formula, symmetry, theory, result
Al2 Mg15 Sr2, R3̄m, r²SCAN, g(EF) 0.33 per eV per atom
C₂₁H₁₄N₂O₃, P1̄, r2SCAN+rVV10, cell volume per atom 9.4 Å^3/atom
Co1 Pd6 Zn5, Immm, r²SCAN, Co atomic magnetic moment μ(Co) 2.03 μB
Cl8 Co1 Li3 Na3, R3̄m, r2SCAN+U, shortest Co–Cl bond length 2.48 Å; shortest Li–Cl bond length 2.59 Å; shortest Na–Cl bond length 2.75 Å
CuSeO4·H2O, P-1, r2SCAN+U, electric field gradient (EFG) Vzz at selenium nuclei -2.16 ×10²¹ V/m²; (Vxx − Vyy)/Vzz at the Se site 0.79
Ag2 As1 Se4 Y1, P2/m, HSE, calculated band gap Eg 0.32 eV
Si1 Ti5, R32, r²SCAN, g(EF) 0.73 per eV per atom
Ca3 Pd4 Sn4, I4̄3m, r²SCAN, ΔHf -0.67 eV atom⁻¹
Bi3W2SbO12, P1, r²SCAN, elastic constant C24 -5.4 GPa; elastic constant C25 1.8 GPa; elastic constant C26 -1.8 GPa; elastic constant C34 10.6 GPa; elastic constant C35 4.3 GPa; elastic constant C36 1.5 GPa
NH₄Al(CO₃)(OH)₂, Pnma, r2SCAN+rVV10, per-atom electron population of the occupied C(2p) states 1.4; mean energy of the filled carbon 2p states measured from the valence band edge -5.61 eV; per-atom electron population of the occupied O(2p) states 4.9; mean energy of the filled oxygen 2p states measured from the valence band edge -2.98 eV
Am1 Cu2 Nb1 O8 Ra2, P4/mmm, r2SCAN+U, magnetic moment per atom 0.00 μ_B/atom
Y3Mg3IrZn2, P-62m, r²SCAN, worst-axis ρ0λ 19.2 ×10⁻¹⁶ Ω m²
Mg1 Mn1 O12 P4, C2/c, r2SCAN+U, max. atomic-sphere spin moment ms 4.22 μB; avg. spin splitting (VBM − 1 eV to VBM) 0.003 eV; average spin splitting in the lowest 1 eV of unoccupied states 0.010 eV
Ag1 Au6 Mn2, C2/m, r²SCAN, average Bader volume per Mn atom 11.4 Å3; average Bader volume per Ag atom 15.9 Å3; average Bader volume per Au atom 19.1 Å3
alpha-Pt₁₂Si₅, -, r²SCAN, Pt-5d N(EF) per eV per Pt atom 0.28; Si-3p N(EF) per eV per Si atom 0.21
Bi1 Mg3 N1, Pm3̄m, r2SCAN shifted to the HSE06 gap + SOC, optical absorption coefficient for vertical transitions at a wavelength of 589 nm 13 per μm; ideal solar cell efficiency for a 0.5 μm thick absorber with direct absorption only 22.6 %
Cu1 Ga1 Ni14, Amm2, r²SCAN, magnitude of the Ga quadrupole coupling constant 6.52 MHz; maximum gallium nuclear quadrupole resonance (NQR) frequency 3.37 MHz
Cu1 Np1 S5 Sr2, Cmc2₁, r²SCAN, electron DOS effective mass 7.2 m₀; effective density of states in the conduction band at 300 K 4.8e+20 cm^-3; energy difference from the first conduction band to the next with the same spin 0.23 eV; hole eff. mass 2.6 m₀; mdh* 4.3 m₀; Nv at 300 K 2.2e+20 cm^-3
As2 Fr3 La1 O8, P3̄m1, r²SCAN, energy separation between the two highest valence bands 0.00 eV
Ag2 Ba2 Cu1 F14 Mg1, P1̄, r2SCAN+U, magnetic moment per atom 0.00 μ_B/atom
Zr4AsN2S, P-6m2, r²SCAN, average Bader volume per Zr atom 13.0 Å3; average Bader volume per As atom 23.4 Å3; average Bader volume per N atom 13.1 Å3; average Bader volume per S atom 21.4 Å3
Cu2 Ir1 Pt1, R3̄m, r²SCAN, ε1 at 633 nm -13; imaginary part of the dielectric constant at a wavelength of 633 nm 20
MnNi3Ga2, P4/mmm, r²SCAN, R at λ = 450 nm 40 %; R at λ = 550 nm 46 %; R at λ = 633 nm 50 %; R at λ = 650 nm 52 %
CrUS3, Pnma, r²SCAN, magnetic moment per atom 1.20 μ_B/atom